| compound | symmetry | case | method | remark | result |
|---|---|---|---|---|---|
| AgAuNiSn | P3m1 | at 10 GPa | AM05 | doubtful | mean Fermi velocity 6.043 10⁵ m/s |
| Ag1 Au1 | P21/m | on the lattice of AuIn | HSE06 | doubtful | mean Fermi velocity 11.27 10⁵ m/s |
| Au1 Zn3 | Pmm2 | on the lattice of AuAg3 | PBEsol | doubtful | mean Fermi velocity 11.01 10⁵ m/s |
| Ti | P6/mmm | +0.5% uniaxial strain along [0001] | HSE06 | - | mean Fermi velocity 2.307 10⁵ m/s; energy relative to the unstrained cell 0.432 meV/atom; uniaxial stress, positive in tension 1.497 GPa |